First-principles data

Crystal, Symmetry, Case, Theory, Remark, Result
uncovered (110) face of molybdenum, -, "surface Mo atom (bonded to 10 Mo, and to 2 C and W of the adsorbate; 0.1 Å above the adsorbate-free surface's top heavy atom) beside intact adsorbed W(CO)6, areal coverage of 0.89 per square nanometer", RPBE ΔSCF on r2SCAN+rVV10 geometries, "its lab check passed, but had no case like this; partly dissociated, with a bond stretched by over 18%", "E_B(Mo 3d5/2) (E_F = 0, calibrated to one experimental line) 227.89 eV; Mo 3d5/2 CLS relative to the substrate component -0.01 eV"
I-exchanged Si(100)-(2×1):H (one H per dimer atom) with 1.7 H per nm² converted to I, -, "removal of one surface atom as SiI(g), surface area of 1.18 nm² per cell", r2SCAN+rVV10, not checked against measurements; an upper bound, "minimum removal energy over the sites sampled, any ligands coming from the surface 6.41 eV"
substitutional fluorine impurity (F_O) in amorphous In-Ga-Zn-O of composition In:Ga:Zn = 1:1:4, -, O site originally coordinated by Ga (1.82 Å) and two Zn (1.89 and 1.92 Å), DFT-r2SCAN, a learned potential made the glass; not checked against measurements; one site in one model; in a larger cell the conduction band may take its electrons, (−/+) transition level below the conduction band -1.32 eV
bare W(110), -, "reaction HfCl4 → HfCl3* + Cl* at a full inhibitor layer of hexanethiol (bound by HexSH → C6H13S* + ½ H2; 6.1 per nm²), 1.48 nm² cell", r2SCAN+rVV10, "not checked against measurements; a higher saddle may lie on the way; the inhibitors move aside, over an unknown barrier; the top may be a constrained point on the way into the layer", "transition-state energy relative to the separated reactants 1.63 eV; shift of the transition-state energy by the inhibitor, inhibited less uninhibited surface, each at its best site 4.65 eV"
Al(C₂H₅)(CH₃O)(a) → Al(CH₃O)(a) + C₂H₅(a) at the Al-terminated Al₃Ta(110) surface, -, -, rev-vdW-DF2, -, aluminum-carbon distance in the activated complex (bond being broken) 2.45 angstrom; magnitude of the TS imaginary frequency with the slab atoms held fixed 51 cm^-1; net atomic Bader charges summed over the adsorbate in the transition state -0.74 e; ZPE correction to the forward barrier -0.04 eV
amorphous HfO₂ on single-layer WSe₂, -, O atom (bonded to 2 Hf at 1.93 to 1.99 Å with an angle of 109°; 0.0 Å from the defect's centre; 1.5 Å into the amorphous HfO2 from the interface) at an O dangling bond (backed by two Hf) (charge -1; 1.5 Å into the amorphous HfO2 from the interface) in a stack, HSE06 on HSE06+D3(BJ) geometries, one small model of the interface, IAO partial charge on O in the ground state -0.73 e
bare Ru(0001) surface relative to amorphous Ta₂O₅ with 4.7 OH nm⁻², -, "initial uptake of bis(ethylcyclopentadienyl)ruthenium with no inhibitor, precursor gas at 10 Pa", transition-state theory on r2SCAN+rVV10 (no better than guessing on published processes), "this method missed its lab check on sticking probabilities; first steps on ideal surfaces, not a film's selectivity; one patch of a glass that a learned potential made; the slab has a lower form; this approach missed its lab check on selectivity; uptake on Ru(0001) may be too high", log10 of the uptake rate ratio of Ru(0001) to Ta₂O₅ at 250 °C 8.6; log10 of the uptake rate ratio of Ru(0001) to Ta₂O₅ at 350 °C 8.0
gas-phase protolysis Ir(C2H4)2Cp + HCOOH → Ir(C2H4)2(HCOO) + CpH, -, -, r2SCAN-D4//ωB97X-D3(BJ), the same calculation in ωB97M-V missed its lab check on transition metals' reaction enthalpies, molar reaction enthalpy Δ_rH at T = 298 K 84.3 kJ mol⁻¹
cubic O₃Sc₂, -, "vacancy–nitrogen complex (Vac_Sc–N_O), charge +2, C1 symmetry, local vibrational mode: the highest of 3", DFT-r2SCAN, "its lab check passed, but had no case like this", harmonic ¹⁴N → ¹⁵N isotope shift for the defect N atom -22.7 cm^-1; harmonic isotopic shift on replacing ¹⁶O with ¹⁸O at a site 1.26 Å from the defect's N -23.7 cm^-1
monoclinic HfO₂, P2₁/c, "copper-for-hafnium substitution (Cu_Hf), net spin moment: 2 μB for charge -1, 1 μB for charge -2, metastable defect configuration for charge -2", HISS, "the spin is unsure; the host also self-traps holes; such barriers missed their lab check, and real ones can be far lower", "Marcus-theory energy barrier to hole capture, initial charge -2 0.19 eV"
β-Si3N4(0001) with 6.0 NH2 and 6.0 NH per nm², -, "band of the rock of NH2 bonded to Si (3 modes per cell) at the reacting site after the step N-H* + Hf(MeCp)2Me(OMe) → N-Hf(MeCp)2(OMe)* + CH4, 1.5 nm² cell", r2SCAN+rVV10, not checked against measurements; the product may have lower forms, "integrated IR absorption intensity per cell, polarised along the surface normal 6.4 km/mol"
otherwise H-covered Si(001)-2×1, -, "reaction CH3* + H* → CH4(g) (recombinative desorption) at the two atoms of one dimer (Ge-CH3 and Ge-H), 2.36 nm² cell", HSE06-D3(BJ)//r2SCAN+rVV10, not checked against measurements, "energy change of reaction, final state = separated products 1.18 eV; energy change of reaction up to the adsorbed products 0.96 eV; ΔE_des of the gaseous product 0.22 eV"
antiparallel SnS₂ homobilayer switching from AbC AcB to AbC BaC stacking by interlayer sliding, -, "stacking order: bottom → top, anions: uppercase", rev-vdW-DF2, not checked against measurements, "lattice constant (fixed at the monolayer value) 3.676 angstrom; change in the vacuum-to-vacuum electric potential difference, top minus bottom -37.3 mV; 2D switchable OOP polarization (half the absolute change in dipole moment per area) 0.165 pC/m; 2D elastic coefficient C11 for an individual layer 72.2 N/m; 2D elastic coefficient C12 for an individual layer 17.1 N/m"
Pt2Al, Pnma, -, r2SCAN+rVV10//rev-vdW-DF2, -, "ΔH_f(298 K), harmonic approximation -0.886 eV/atom"
AlH₂F adsorbate on Al-terminated γ-TiAl (110), -, -, rev-vdW-DF2, this method missed its lab check on binding energies; a bond is so stretched that an adsorbate may be little more than its pieces, Gibbs adsorption energy within the harmonic approximation at 200 °C and 10 Pa -0.71 eV; Gibbs adsorption energy within the harmonic approximation at 300 °C and 10 Pa -0.46 eV; Gibbs adsorption energy within the harmonic approximation at 400 °C and 10 Pa -0.20 eV
amorphous In-Ga-Zn-O (In:Ga:Zn = 3:1:2), -, "O atom (neighbours Ga at 1.82 Å (which has 4 O), In at 2.12 Å (5 O), In at 2.20 Å (6 O); 3.98 Å from the defect) at interstitial H (charge -1; as H on metal; nearest metals In at 1.8 Å, In at 2.0 Å, In at 2.8 Å, In at 3.0 Å and In at 3.4 Å)", LAK ΔSCF on r2SCAN geometries, "not checked against measurements; a learned potential made the glass; usually not the lowest form at this charge; includes a lasting rearrangement of the glass; without the cell's charged background, about 0.2 eV higher per unit of positive charge", ΔE_B(O 1s) with respect to the pristine-film O average 0.07 eV